| Crystal | Space group | measured | Theory | Remark | Result |
|---|---|---|---|---|---|
| Sr₃Al₂P₄ | C2/c, no. 15 | - | r2SCAN+rVV10 | - | computed band gap 1.6 eV |
| UMn₆Ge₆ | Immm, no. 71 | - | r2SCAN meta-GGA | - | density 8.67 g/cm³; energy above competing phases 53 meV/atom; cohesive energy 3.90 eV/atom; states at Fermi level 0.61 per eV per atom |
| β-In0.5Ga1.5O3/β-Al0.5In0.5GaO3 on β-In0.25Ga1.75O3(001) | - | - | a dielectric-dependent hybrid + spin-orbit coupling | - | electron barrier from the first layer into the second 0.277 eV; computed first layer's gap 4.56 eV; computed second layer's gap 4.72 eV |
| β-AlₓIn₁₋ₓGaO₃ (x = 0.75)/β-Al₀.₅In₀.₂₅Ga₁.₂₅O₃, pseudomorphic on β-Ga₂O₃(2̄01) | - | - | a dielectric-dependent hybrid + spin-orbit coupling | this method failed a lab check: barrier for holes | hole barrier from the first layer into the second -0.103 eV |
| I4/mmm Na3PaF8(110) on I-42d CuGaS2(110) | - | - | r2SCAN+rVV10 | - | work of separation 0.468 J/m²; shortest distance across 1.98 Å; interface dipole -1.95 eV |
| F-43m HfPdSn(110) on R-3m TlSbTe2(10-14) | - | - | r2SCAN+rVV10 with HSE06 band edges | - | valence offset (film less substrate) -0.294 eV; conduction offset (film less substrate) 0.176 eV |
| film of Ca₃WO₆(001) on CaS(100) | - | - | r2SCAN+rVV10 with HSE06 band edges | - | valence offset (film less substrate) -1.88 eV; conduction offset (film less substrate) -0.660 eV |
| MnPt(001)/cubic CsPbBr₃(100) interface | - | - | r2SCAN+rVV10 with HSE06 band edges | this method failed a lab check: a barrier's change between two metals on one substrate | hole barrier 0.0947 eV |
| Pm-3m SrZrO3(110) on Fd-3m ZnGa2O4(110), fit 2 | - | - | r2SCAN+rVV10 | - | work of separation 2.67 J/m²; shortest distance across 1.86 Å; interface dipole -1.33 eV |
| Co(0001) on TiO2(101) (rutile structure) | - | - | r2SCAN+rVV10 | this method failed a lab check: a work of adhesion's change between two substrates | work of separation 1.35 J/m²; work of adhesion (at most twice the metal's surface energy) 1.35 J/m²; contact angle 118 degrees |
| R-3m Ba3P2O8(0001) on P42/mnm TiO2(101) | - | - | r2SCAN+rVV10 | - | work of separation 0.402 J/m²; shortest distance across 2.98 Å; interface dipole -0.493 eV |
| P4/nmm ThOS(001) on Fd-3m Si(100) | - | - | r2SCAN+rVV10 | - | work of separation 0.948 J/m²; shortest distance across 2.25 Å; interface dipole -0.364 eV |
| CoPt(100)/PbTi₃O₇(100) interface | - | - | r2SCAN+rVV10 with HSE06 band edges | this method failed a lab check: a barrier's change between two metals on one substrate | electron barrier 0.645 eV; hole barrier 2.64 eV |
| Ca(111) bonded to KCl(001) | - | - | r2SCAN+rVV10 with HSE06 band edges | - | electron barrier 1.14 eV |
| Sr₃SiO(010) on SiC(100) (F4̄3m) | - | - | r2SCAN+rVV10 | - | work of separation 2.73 J/m²; shortest distance across 1.63 Å; interface dipole -2.26 eV |
| V | Im3̄m, no. 229 | shear modulus 46.6 GPa (low reliability), Young's modulus 127 GPa | r2SCAN meta-GGA | - | shear modulus 30 GPa; Young's modulus 86 GPa |